| Crystal | Space group | Case | Method | Remark | Surface energy [J/m²] |
|---|---|---|---|---|---|
| OsAl2(001) surface | I4/mmm | 8.3 Å thick layer | DFT-LDA | doubtful: it includes the strain energy of another functional's geometry | 2.22 |
| LaPtPdAl2(100) surface | P4/nmm | 8.7 Å thick layer | PET-MAD-S 1.6 (machine-learned potential) | - | 1.35 |
| Ag2InSe2S(010) surface | Cc | 6.2 Å thick layer | PET-OMat-S (machine-learned potential) | - | 0.33 |
| Ca3Zn2Si4(010) surface | C2/m | 8.2 Å thick layer | DFT (PBEsol) | - | 1.11 |
| Hf3CoGe2(001) surface | Pnma | 15.4 Å thick layer | HSE06 hybrid DFT | doubtful: it includes the strain energy of another functional's geometry | 1.97 |
| SrCuBi(11-20) surface | P6_3/mmc | 9.2 Å thick layer | DFT-LDA | doubtful: it includes the strain energy of another functional's geometry | 0.81 |
| PtNi4Cu4(100) surface | I4/mmm | 7.6 Å thick layer | r2SCAN meta-GGA | doubtful | 2.09 |
| MgLa3Al(001) surface | Cmcm | 8.2 Å thick layer | HSE12 | doubtful: it includes the strain energy of another functional's geometry | 0.79 |
| Ag5Cu3(100) surface | I4mm | 5.9 Å thick layer | HSE06 hybrid DFT | doubtful: it includes the strain energy of another functional's geometry | 0.97 |
| DyNi2Si2(100) surface | I4/mmm | 5.9 Å thick layer | DFT (PBEsol) | - | 1.93 |
| WMo2Ge6(010) surface | Immm | 12.3 Å thick layer | PET-OMat-S (machine-learned potential) | - | 1.27 |
| CrIr2(10-10) surface | P-62m | 6.2 Å thick layer | PET-OMat-S (machine-learned potential) | - | 2.58 |
| CoPt3Ni3(11-20) surface | R3m | 5.3 Å thick layer | r2SCAN meta-GGA | doubtful: it includes the strain energy of another functional's geometry | 2.11 |
| RuNi4Al5(110) surface | P4/mmm | 8.3 Å thick layer | r2SCAN+rVV10 | - | 2.10 |
| KBiSSe(11-20) surface | R3m | 6.2 Å thick layer | HSE06 hybrid DFT | - | 0.45 |
| CaY2Au2CuIn3(110) surface | Amm2 | 7.1 Å thick layer | HISS | doubtful: it includes the strain energy of another functional's geometry | 1.16 |
| TiAl5(010) surface | C2/m | 12.8 Å thick layer | r2SCAN meta-GGA | - | 0.90 |
| Zr2TiGa2(101) surface | P4/mbm | 5.0 Å thick layer | PET-OMat-S (machine-learned potential) | - | 1.73 |
| YPd2Ga(001) surface | Pnma | 8.3 Å thick layer | DFT (PBEsol) | - | 1.47 |
| WAg(110) surface | Cmme | 10.3 Å thick layer | r2SCAN+D3(BJ)-ATM | doubtful: it includes the strain energy of another functional's geometry | 2.25 |
| Nb2W3Mo4 | P-3m1 | (0001) surface, 16.6 Å film | mBEEF | doubtful: it includes the strain energy of another functional's geometry | 3.35 |
| Nb2V2C3(001) surface | C2/m | 5.0 Å thick layer | DFT (PBEsol) | - | 2.55 |
| ordered HgS0.6Se0.4(100) surface | C2 | 4.7 Å thick layer | DFT (PBEsol) | - | 0.28 |
| Hf6GaBi2(10-10) surface | P-62m | 19.7 Å thick layer | r2SCAN meta-GGA | - | 1.44 |